Task: estimate the DFT (PBEsol) result for interstitial C at the asymmetric 35.4° grain boundary (1 -4 1)/(-11 -4 5) (Σ27) in bcc W (site ranked 2 of 77 from the most stable by a learned potential, 0.78 solute atoms per nm²) (remark: not checked against measurements).
Answer: solute energy relative to that at its most favourable site in bulk W (negative values indicate a segregation tendency) -2.45 eV